Formula & System & Method & Remark & Result \\
\hline
PF adsorbate on the Al/Ni-terminated NiAl(110) facet & - & rev-vdW-DF2 & - & Bader net charge Q_ads -1.01 e; ΔΦ_ads at an area of 0.94 nm² per adsorbate 0.26 eV; highest-frequency harmonic mode of the adsorbate 745 cm⁻¹ \\
MoH2 adsorbed on Mo(111) & - & rev-vdW-DF2 & - & Bader net charge Q_ads -0.68 e; ΔΦ_ads at an area of 1.2 nm² per adsorbate 0.09 eV; highest-frequency harmonic mode of the adsorbate 1322 cm⁻¹ \\
acetylacetone (enol) adsorbed on bare anatase TiO2(101) & not dissociated, surface concentration 0.86E14 cm-2 & r2SCAN+rVV10 & - & sum of the net atomic Bader charges over the adsorbate 0.06 e; E_vac(after adsorption) − E_vac(before adsorption) -1.21 eV \\
CH3NC(CH3)(O)NCH3* on Rh(111) & - & rev-vdW-DF2 & - & Bader net charge Q_ads -0.80 e; ΔΦ_ads at an area of 1.01 nm² per adsorbate -1.19 eV; highest-frequency harmonic mode of the adsorbate 3056 cm⁻¹ \\
ring-C6 adsorbed on Al/Co-terminated CoAl(110) & ring-C6: a ring of bare carbon atoms & rev-vdW-DF2 & - & Bader net charge Q_ads -2.79 e; ΔΦ_ads at an area of 0.91 nm² per adsorbate -0.13 eV; highest-frequency harmonic mode of the adsorbate 1268 cm⁻¹ \\
Al(C2H5)3Br on the Al-terminated (110) surface of Al3Ta & - & rev-vdW-DF2 & - & Bader net charge Q_ads -0.88 e; ΔΦ_ads at an area of 1.4 nm² per adsorbate 0.41 eV; highest-frequency harmonic mode of the adsorbate 3000 cm⁻¹ \\
CH3CCHCCH3/θ-CuAl2(001) (Al termination, O precoverage 10.9 nm⁻²) & slab cell with a surface area of 1.46 nm² & rev-vdW-DF2 & the surface itself rearranges; the layer has a lower arrangement that the search missed; may include a further rebuilding of the surface & Bader net charge Q_ads -2.07 e; ΔWF on adsorption 0.07 eV; highest-frequency harmonic mode of the adsorbate 2982 cm⁻¹ \\
atomic F adsorbed on hydroxylated α-Al2O3(0001), with 5.1 terminal OH and 5.1 bridging OH per nm² & coverage 0.73 per nm² & r2SCAN+rVV10 & the gap nearly closes, so it's sensitive to the cell and method; a bond of the surface opens & sum of the net atomic Bader charges over the adsorbate -0.88 e; E_vac(after adsorption) − E_vac(before adsorption) -0.25 eV; magnitude of the net Hirshfeld spin moment on the adsorbate 0.00 μ_B \\
cyclo[CH(O)CH2CHCHCHCH] adsorbed on Ru(10-15) & - & rev-vdW-DF2 & - & Bader net charge Q_ads -0.81 e; ΔΦ_ads at an area of 1.35 nm² per adsorbate -0.58 eV; highest-frequency harmonic mode of the adsorbate 3077 cm⁻¹ \\
TiI4 on the bare (010) surface of orthorhombic NiSi (Pnma, b the shortest lattice parameter) & not dissociated, surface concentration 0.89E14 cm-2 & r2SCAN+rVV10 & partly dissociated, with a bond stretched by over 18%; the thin slab distorts; the surface is metastable, as it has a lower form; at best metastable, as a reacted form is lower in r2SCAN+rVV10 & sum of the net atomic Bader charges over the adsorbate -0.15 e; adsorbate-induced work-function shift, Δφ 0.02 eV \\
AlH3F adsorbate on the Al/Rh-terminated RhAl(110) facet & - & rev-vdW-DF2 & - & Bader net charge Q_ads -0.09 e; ΔΦ_ads at an area of 1.01 nm² per adsorbate 0.13 eV; highest-frequency harmonic mode of the adsorbate 1917 cm⁻¹ \\
Al(CH3CH(CH2)CH3)3Cl adsorbed on Al-terminated Al3Ti(110) & - & rev-vdW-DF2 & - & Bader net charge Q_ads -0.97 e; ΔΦ_ads at an area of 1.87 nm² per adsorbate 0.22 eV; highest-frequency harmonic mode of the adsorbate 3004 cm⁻¹ \\
pyridine adsorbed on hydroxylated wurtzite ZnO(10-10), with 3.0 terminal OH, 3.0 bridging OH and 3.0 H2O per nm² & not dissociated, surface concentration 0.75E14 cm-2 & r2SCAN+rVV10 & - & sum of the net atomic Bader charges over the adsorbate 0.04 e; E_vac(after adsorption) − E_vac(before adsorption) -0.40 eV \\
Rh(CH3C(O)CHC(CH2)O) adsorbed on Si-terminated MnP-type RhSi(011) (axes b < a < c) & - & rev-vdW-DF2 & - & Bader net charge Q_ads -1.73 e; ΔΦ_ads at an area of 1.58 nm² per adsorbate -0.36 eV; highest-frequency harmonic mode of the adsorbate 3090 cm⁻¹ \\
S on freestanding ML-MoS2 & areal density of adsorbates: 0.72 nm⁻² & r2SCAN+rVV10 & - & sum of the net atomic Bader charges over the adsorbate -0.12 e; E_vac(after adsorption) − E_vac(before adsorption) 0.18 eV; magnitude of the net Hirshfeld spin moment on the adsorbate 0.00 μ_B \\
SiF2N(CH3)2 on the silicon-terminated IrSi(011) surface, Miller index referred to axes b < a < c & - & rev-vdW-DF2 & - & Bader net charge Q_ads 0.20 e; ΔΦ_ads at an area of 1.57 nm² per adsorbate -0.43 eV; highest-frequency harmonic mode of the adsorbate 3031 cm⁻¹ \\
SiH3Cl adsorption complex on fully NH-terminated TiN(111), the NH sitting in the following N layer positions & not dissociated, surface concentration 1.08E14 cm-2 & r2SCAN+rVV10 & an idealized termination & sum of the net atomic Bader charges over the adsorbate -0.01 e; adsorbate-induced work-function shift, Δφ 0.03 eV \\
PhSH adsorbed on W(110), with half a layer of O in threefold hollows (2×1) & not dissociated, surface concentration 0.88E14 cm-2 & r2SCAN+rVV10 & - & sum of the net atomic Bader charges over the adsorbate 0.15 e; adsorbate-induced work-function shift, Δφ -0.90 eV \\
atomic F on H/Ge(100)-(2×1) with a single H bonded to every dimer atom & areal density of adsorbates: 0.78 nm⁻² & r2SCAN+rVV10 & a bond of the surface opens & sum of the net atomic Bader charges over the adsorbate -0.76 e; E_vac(after adsorption) − E_vac(before adsorption) 0.10 eV; magnitude of the net Hirshfeld spin moment on the adsorbate 0.01 μ_B \\
SiH(NMe2)3 adsorbed on bare Ir(111) & not dissociated, surface concentration 0.98E14 cm-2 & r2SCAN+rVV10 & at best metastable, as a reacted form is lower in r2SCAN+rVV10 & sum of the net atomic Bader charges over the adsorbate 0.34 e; adsorbate-induced work-function shift, Δφ -1.82 eV \\
CH3N(CH2)CHCHN(CH3)CH3 adsorbed on Ni-terminated δ-Ni2Si(100) (axes b < a < c) & - & rev-vdW-DF2 & - & Bader net charge Q_ads 0.11 e; ΔΦ_ads at an area of 1.05 nm² per adsorbate -1.37 eV; highest-frequency harmonic mode of the adsorbate 3088 cm⁻¹ \\
Ti(OiPr)4 adsorbed on Si0.5Ge0.5(100)-(2×1), with one H on each dimer atom & coverage 0.41 per nm², intact & r2SCAN+rVV10 & one random arrangement of the alloy & sum of the net atomic Bader charges over the adsorbate -0.04 e; E_vac(after adsorption) − E_vac(before adsorption) -0.34 eV \\
N,N'-di-tert-butylacetamidine adsorbed on α-cristobalite SiO2(101) with 4.9 single silanols per nm² & not dissociated, surface concentration 0.61E14 cm-2 & r2SCAN+rVV10 & - & sum of the net atomic Bader charges over the adsorbate 0.17 e; E_vac(after adsorption) − E_vac(before adsorption) -1.03 eV \\
Ta(NH3)Cl3 adsorbed on the nitrogen-terminated (10-11) face of epsilon-phase TaN & - & rev-vdW-DF2 & - & Bader net charge Q_ads -0.19 e; ΔΦ_ads at an area of 1.12 nm² per adsorbate -1.00 eV; highest-frequency harmonic mode of the adsorbate 3436 cm⁻¹ \\